Calculated properties

Calculations on SiH4 adsorbed on Co/Si-terminated CoSi(100) precovered with 3.2 Me-amd per nm² (1.56 nm² cell, Me-amd: N,N'-dimethylacetamidinate) with rev-vdW-DF2 (remark: it may split as it lands; the layer has a lower arrangement that the search missed) yield a minimum bond length from adsorbed-species silicon to surface cobalt of 2.28 Å, a minimum bond length from adsorbed-species hydrogen to surface cobalt of 1.50 Å and a length of the longest Si-H bond within the adsorbed species of 1.85 Å. With rev-vdW-DF2, we obtain for SiH2Cl adsorbed on Si-terminated CoSi2(111) precovered with 2.7 Me-amd per nm² (1.49 nm² cell, Me-amd: N,N'-dimethylacetamidinate) (remark: the layer has a lower arrangement that the search missed) a minimum bond length from adsorbed-species silicon to surface cobalt of 2.28 Å, a shortest Si(adsorbate)–Si(surface) bond length of 2.65 Å, a Si-H bond length of the adsorbed species of 1.50 Å and a Si-Cl bond length of the adsorbed species of 2.22 Å.